{"compound": "Sc2S", "space_group": "P-3m1", "method": "LAK", "electronic density of states near the Fermi level (within about 0.2 eV) [states/eV per atom]": 1.080, "average Fermi velocity [10⁵ m/s]": 2.500}
{"compound": "HfPt2Au", "space_group": "#123", "method": "GAM", "electronic density of states near the Fermi level (within about 0.2 eV) [states/eV per atom]": 0.947, "average Fermi velocity [10⁵ m/s]": 2.387}
{"compound": "HfPdNiAl", "space_group": "#186", "method": "AM05", "electronic density of states near the Fermi level (within about 0.2 eV) [states/eV per atom]": 0.593}
{"compound": "Cu2In", "space_group": "Cmcm", "system": "+0.5% biaxial strain in the (001) plane", "method": "MS-B86bl", "electronic density of states near the Fermi level (within about 0.2 eV) [states/eV per atom]": 0.276}
{"compound": "D019 WCo3", "system": "ε_biax = +3% in the (10-10) plane", "method": "BEEF-vdW", "electronic density of states near the Fermi level (within about 0.2 eV) [states/eV per atom]": 0.763, "near-EF spin polarization [%]": -11.58, "largest atomic spin magnetic moment [μ_B]": 0.508, "energy relative to the unstrained structure [meV per atom]": 31.60, "⟨σ∥⟩ (tension positive) [GPa]": 13.62}
{"compound": "PtCoNi2Si2", "space_group": "P4mm", "system": "on the lattice of PtPdNi2Si2", "method": "HSE06", "electronic density of states near the Fermi level (within about 0.2 eV) [states/eV per atom]": 0.125, "near-EF spin polarization [%]": 35.22, "largest atomic spin magnetic moment [μ_B]": 1.508}
{"compound": "Ba2IrO4", "space_group": "#139", "system": "-1% uniaxial strain parallel to [110]", "method": "PBEsol", "electronic density of states near the Fermi level (within about 0.2 eV) [states/eV per atom]": 0.506, "energy relative to the unstrained structure [meV per atom]": 0.781, "uniaxial stress (+ tensile, − compressive) [GPa]": -1.726}
{"compound": "KAu2SbSe4", "space_group": "I-42m", "method": "PBEsol", "electronic density of states near the Fermi level (within about 0.2 eV) [states/eV per atom]": 0.557}
{"compound": "V4AuGa", "space_group": "Cmmm", "method": "AM05", "electronic density of states near the Fermi level (within about 0.2 eV) [states/eV per atom]": 1.193}
{"compound": "Ta4Mo3", "space_group": "P6/mmm", "system": "on the lattice of Ta4Cr3", "method": "PBEsol", "electronic density of states near the Fermi level (within about 0.2 eV) [states/eV per atom]": 0.884}
{"compound": "Ti3S2Se4", "space_group": "#156", "method": "rVV10", "electronic density of states near the Fermi level (within about 0.2 eV) [states/eV per atom]": 0.298, "GH [GPa]": 23.76, "Hill Young's modulus EH [GPa]": 59.17, "elastic modulus C11 [GPa]": 115.4, "elastic modulus C12 [GPa]": 28.17, "elastic modulus C13 [GPa]": 14.72}
{"compound": "Ge2Si2C", "space_group": "#160", "system": "+2.4% biaxial strain parallel to (0001), zero out-of-plane strain", "method": "TM", "electronic density of states near the Fermi level (within about 0.2 eV) [states/eV per atom]": 0.111}
{"compound": "γ′-TiCo3", "system": "ε_biax = +0.75% in the (001) plane", "method": "SOGGA", "electronic density of states near the Fermi level (within about 0.2 eV) [states/eV per atom]": 1.280, "average Fermi velocity [10⁵ m/s]": 2.316, "near-EF spin polarization [%]": -49.17, "largest atomic spin magnetic moment [μ_B]": 1.007, "energy relative to the unstrained structure [meV per atom]": 0.705, "⟨σ∥⟩ (tension positive) [GPa]": 1.821}
{"compound": "TiPtRu2", "space_group": "#123", "system": "lattice parameters set to TiPtNi2 values", "method": "LAK", "electronic density of states near the Fermi level (within about 0.2 eV) [states/eV per atom]": 0.890, "average Fermi velocity [10⁵ m/s]": 4.637}
{"compound": "Rh2Fe3", "space_group": "I4/mmm", "method": "r2SCAN+rVV10", "electronic density of states near the Fermi level (within about 0.2 eV) [states/eV per atom]": 0.652, "near-EF spin polarization [%]": -67.19, "largest atomic spin magnetic moment [μ_B]": 3.433}
{"compound": "Au2Pd2In", "space_group": "C2/m", "method": "PBEsol", "electronic density of states near the Fermi level (within about 0.2 eV) [states/eV per atom]": 0.373, "GH [GPa]": 33.31, "Hill Young's modulus EH [GPa]": 93.64, "(ρλ)_avg over directions [10⁻¹⁶ Ω m²]": 9.145, "νH": 0.405, "vL (polycrystal) [km/s]": 3.793}
{"compound": "Ga3NAs2", "space_group": "#156", "system": "ε_biax = +1.2% in the (10-10) plane", "method": "PBEsol", "electronic density of states near the Fermi level (within about 0.2 eV) [states/eV per atom]": 0.100, "energy relative to the unstrained structure [meV per atom]": 2.443, "⟨σ∥⟩ (tension positive) [GPa]": 1.799}
{"compound": "ZrCoNiSi2", "space_group": "#119", "system": "+1% uniaxial strain parallel to [001]", "method": "HISS", "electronic density of states near the Fermi level (within about 0.2 eV) [states/eV per atom]": 0.224, "near-EF spin polarization [%]": 15.41, "largest atomic spin magnetic moment [μ_B]": 1.621, "energy relative to the unstrained structure [meV per atom]": 0.890, "uniaxial stress (+ tensile, − compressive) [GPa]": 2.142}
{"compound": "TaHf2Mo3Al2", "space_group": "#5", "method": "r2SCAN", "electronic density of states near the Fermi level (within about 0.2 eV) [states/eV per atom]": 1.023}
{"compound": "MgPd3Au2", "space_group": "P-3m1", "method": "PBEsol", "electronic density of states near the Fermi level (within about 0.2 eV) [states/eV per atom]": 0.228, "GH [GPa]": 34.58, "Hill Young's modulus EH [GPa]": 96.77, "elastic modulus C11 [GPa]": 254.7, "elastic modulus C12 [GPa]": 129.2, "elastic modulus C13 [GPa]": 89.68}
{"compound": "Pb2CdSnTe4", "space_group": "#99", "system": "-2.4% biaxial strain parallel to (110), zero out-of-plane strain", "method": "optB88-vdW", "electronic density of states near the Fermi level (within about 0.2 eV) [states/eV per atom]": 0.120, "energy relative to the unstrained structure [meV per atom]": 14.26, "⟨σ∥⟩ (tension positive) [GPa]": -2.991}
{"compound": "Ag5Zn", "space_group": "#47", "method": "PBEsol", "electronic density of states near the Fermi level (within about 0.2 eV) [states/eV per atom]": 0.241, "GH [GPa]": 24.66, "Hill Young's modulus EH [GPa]": 69.12, "νH": 0.402, "vL (polycrystal) [km/s]": 3.813, "isotropic aggregate VS [km/s]": 1.546}
{"compound": "MgLaAg2Al", "space_group": "#119", "method": "HSEsol", "electronic density of states near the Fermi level (within about 0.2 eV) [states/eV per atom]": 0.597}
{"compound": "BaLa2Cd", "space_group": "#99", "method": "WC", "electronic density of states near the Fermi level (within about 0.2 eV) [states/eV per atom]": 1.199}